DFT results

DFT-PBE gives In6PAs4Sb (Pm) (+2% biaxial strain in the (001) plane) an E_strain of 7.296 meV per atom and an average in-plane stress (σxx + σyy)/2 (tensile > 0) of 1.879 GPa.

DFT (r2SCAN) gives monoclinic silver carbonate (ε_[010] = -2.4%, uniaxial) an E_strain of 2.275 meV per atom and a σ_uniaxial (tensile > 0) of -2.296 GPa.

PET-OMat-S (machine-learned potential) predicts that Cr2AlAs (P2_1) (+3% (100) biaxial strain, out-of-plane dimension fixed) has an E_strain of 18.19 meV per atom and an average in-plane stress (σxx + σyy)/2 (tensile > 0) of 6.902 GPa.

DFT-PBEsol predicts that wurtzite silicon carbide (ε_[1-100] = +1.2%, uniaxial) has an E_strain of 2.163 meV per atom and a σ_uniaxial (tensile > 0) of 5.629 GPa.

PBE+D3(BJ) gives GaNbS4 (P2/m) (-1.5% (100) biaxial strain) an E_strain of 4.918 meV per atom and an average in-plane stress (σxx + σyy)/2 (tensile > 0) of -2.484 GPa.

DFT-PBE predicts that zirconium titanate (ZrTiO4) (Cmmm) (-2.4% (100) biaxial strain) has an E_strain of 23.17 meV per atom and an average in-plane stress (σxx + σyy)/2 (tensile > 0) of -13.30 GPa.

MACE-MPA-0 (machine-learned potential) predicts that HgCd3S2Se2 (P3m1) (+2% biaxial strain in the (0001) plane) has an E_strain of 5.449 meV per atom and an average in-plane stress (σxx + σyy)/2 (tensile > 0) of 1.510 GPa.

PET-OMat-S (machine-learned potential) gives WMo3N4 (P3m1) (+1.6% (0001) biaxial strain, out-of-plane dimension fixed) an E_strain of 12.93 meV per atom and an average in-plane stress (σxx + σyy)/2 (tensile > 0) of 12.27 GPa.

PET-MAD-S 1.6 (machine-learned potential) predicts that beta-tin-type indium antimonide (-0.8% (001) biaxial strain) has an E_strain of 1.202 meV per atom and an average in-plane stress (σxx + σyy)/2 (tensile > 0) of -0.881 GPa.

PBE+D3(BJ) predicts that HfSnS4 (P-3m1) (+1% uniaxial strain along [11-20], other dimensions held) has an E_strain of 0.920 meV per atom and a σ_uniaxial (tensile > 0) of 1.315 GPa.

Buckingham (force field) gives columbite titanium dioxide (ε_[010] = +1%, uniaxial) an E_strain of 0.688 meV per atom and a σ_uniaxial (tensile > 0) of 2.200 GPa.

MACE-MPA-0+D3(BJ) (machine-learned potential) predicts that palmierite-type Sr3P2O8 (ε_[11-20] = +1%, uniaxial) has an E_strain of 0.436 meV per atom and a σ_uniaxial (tensile > 0) of 1.072 GPa.

SevenNet-l3i5 (machine-learned potential) gives SiGe7 (P-43m) (-1.5% (001) biaxial strain, out-of-plane dimension fixed) an E_strain of 5.233 meV per atom and an average in-plane stress (σxx + σyy)/2 (tensile > 0) of -2.500 GPa.

PET-OMat-S (machine-learned potential) predicts that CsNaCd8Bi6 (Pmmm) (+1.5% (001) biaxial strain) has an E_strain of 0.888 meV per atom and an average in-plane stress (σxx + σyy)/2 (tensile > 0) of 0.282 GPa.

MACE-MPA-0+D3(BJ) (machine-learned potential) predicts that HfSSe (P2/m) (+3% biaxial strain in the (100) plane) has an E_strain of 17.66 meV per atom and an average in-plane stress (σxx + σyy)/2 (tensile > 0) of 3.893 GPa.

PET-OMAD-S (machine-learned potential) predicts that CsKBrI (P4mm) (-1% (100) biaxial strain) has an E_strain of 0.512 meV per atom and an average in-plane stress (σxx + σyy)/2 (tensile > 0) of -0.167 GPa.

PET-MAD-S 1.6 (machine-learned potential) predicts that Mo6C5 (C2/m) (+0.8% (001) biaxial strain) has an E_strain of 1.704 meV per atom and an average in-plane stress (σxx + σyy)/2 (tensile > 0) of 2.962 GPa.

PET-MAD-S 1.6 (machine-learned potential) predicts that MgZn3O4 (P3m1) (ε_[0001] = +1%, uniaxial) has an E_strain of 0.527 meV per atom and a σ_uniaxial (tensile > 0) of 1.423 GPa.

DFT (LDA) gives a sheet of GeSSe (+2.4% uniaxial strain in its plane, at right angles to a shortest lattice vector, other dimensions held) an E_strain of 3.930 meV per atom and a σ2D (uniaxial, tensile positive) of 1.769 N/m.

PBE+D3(BJ) predicts that Zn3In2S6 (P3m1) (+2.4% (0001) biaxial strain) has an E_strain of 8.301 meV per atom and an average in-plane stress (σxx + σyy)/2 (tensile > 0) of 2.470 GPa.

Stillinger-Weber (force field) predicts that CdHgSTe (P3m1) (-2% (0001) biaxial strain) has an E_strain of 6.527 meV per atom and an average in-plane stress (σxx + σyy)/2 (tensile > 0) of -1.806 GPa.

optB88-vdW gives SrH4O3 (Pmc2_1) (-0.8% (100) biaxial strain) an E_strain of 0.325 meV per atom and an average in-plane stress (σxx + σyy)/2 (tensile > 0) of -0.708 GPa.

Stillinger-Weber (force field) gives a 2D sheet of W2Mo2S5Se3 (+1.2% in-plane uniaxial strain perpendicular to the shortest lattice vector) an E_strain of 1.417 meV per atom and a σ2D (uniaxial, tensile positive) of 1.278 N/m.

DFT-PBEsol predicts that wurtzite gallium arsenide (ε_[0001] = +1.2%, uniaxial) has an E_strain of 1.333 meV per atom and a σ_uniaxial (tensile > 0) of 1.703 GPa.